crystal  case  theory  remark  energy of the heaped or upright form less the flat-lying form [eV]
a 3-atom Al cluster on TiN(111), with a full layer of O in the places of the next N  unreacted with the surface  GGA-PBEsol  the same calculation in r2SCAN+rVV10 missed its lab check; an idealized termination  0.60
Pd_5 cluster on α-cristobalite SiO2(101) with 4.9 single silanols per nm²  no reaction with the surface  r2SCAN+rVV10  this method missed its lab check; may include a change of the surface itself; the program warned about an electronic state; the flat form isn't level  -0.47